Calculated properties

ordered MgS0.2Te0.6Se0.2 (Cm) by SCAN (remark: doubtful: it includes the strain energy of another functional's geometry) => energy of mixing from Mg5SSe4 and Mg5STe4 in the Imm2 structure 7.022 meV/atom